Calculated properties

r2SCAN+rVV10 run on alpha-molybdenum ditelluride, Cd-for-Mo substitution (Cd_Mo) (remark: this charge state isn't settled) finished: nearest-neighbor Cd-Te distance (charge state +1) = 2.83 Å, magnitude of the Cd displacement from its lattice site for defect charge +1 = 0.46 Å, nearest-neighbor Cd-Te distance (charge state 0) = 2.85 Å, magnitude of the Cd displacement from its lattice site for defect charge 0 = 0.32 Å, nearest-neighbor Cd-Te distance (charge state -1) = 2.84 Å, magnitude of the Cd displacement from its lattice site for defect charge -1 = 0.21 Å